Computed values

Compound	Space group	Method	Remark	Result
Al5PSb3As	Cm	GGA-PBEsol	-	direction-averaged hole mass mh (harmonic mean) 0.319 m_0; mixing energy relative to Al5PAs4 and Al5PSb4 in the Imm2 structure 10.74 meV/atom
monoclinic HfPtS4	P2/m	rev-vdW-DF2	-	direction-averaged hole mass mh (harmonic mean) 0.570 m_0
orthorhombic Sb2SeSI2	Pmc2_1	PBE+D3(BJ)	doubtful	direction-averaged hole mass mh (harmonic mean) 0.743 m_0
beta-Sn3N4	P63/m	mBJ	doubtful	direction-averaged hole mass mh (harmonic mean) 2.619 m_0
InGa2Al3As4P2	P1	GGA-PBEsol	-	direction-averaged hole mass mh (harmonic mean) 0.189 m_0; mixing energy relative to InGa2Al3P6 and InGa2Al3As6 in the Cm structure 3.099 meV/atom
trigonal Sr4Al3GaSi4H4	P3m1	LDA	doubtful: the gap is so narrow that the bands may be inverted	direction-averaged hole mass mh (harmonic mean) 0.779 m_0
monoclinic In3AlGa4As8	Pm	GGA-PBEsol	-	direction-averaged hole mass mh (harmonic mean) 0.060 m_0
Al2PO5	P-1	GGA-PBEsol	doubtful	direction-averaged hole mass mh (harmonic mean) 4.200 m_0
tetragonal Li4Ti2SiGeO10	P-4m2	r²SCAN	-	direction-averaged hole mass mh (harmonic mean) 1.553 m_0
CsRbSe3	Cmc21	GGA-PBEsol	-	direction-averaged hole mass mh (harmonic mean) 1.376 m_0; mixing energy relative to Rb2Se3 and Cs2Se3 in the Cmc21 structure 9.970 meV/atom
trigonal TiPBr	P3m1	LDA	doubtful	direction-averaged hole mass mh (harmonic mean) 1.508 m_0
triclinic Mg4Si3GeN8	P1	GGA-PBEsol	-	direction-averaged hole mass mh (harmonic mean) 1.553 m_0; mixing energy relative to MgGeN2 and MgSiN2 in the Pna21 structure 3.448 meV/atom